First-principles data

SiI3CH3 on Si-terminated tetragonal MoSi2(112) by RPBE//rev-vdW-DF2 (remark: the same calculation in rev-vdW-DF2 missed its lab check) -> Ead (negative = bound) 0.30 eV, E_form using CH4, SiH4, HI and H2 gases as references -1.28 eV
aluminum and silicon co-doped monoclinic HfO2 (P21/c) on 12.5% and 6.25% of cation sites respectively, with 3.12% of O sites vacant for charge compensation, σ = 0, single SQS configuration, Hf26Al4Si2O62 by r2SCAN+rVV10 (remark: not checked against measurements) -> shortest cell edge in the pseudocubic setting 5.054 Å, middle pseudocubic lattice parameter 5.065 Å, largest pseudocubic lattice parameter 5.295 Å